Calculated properties

r2SCAN+rVV10 predicts that orthorhombic K2PrBr5 [Pnma] (remark: 4f levels left out) has a computed band-gap energy of 4.36 eV.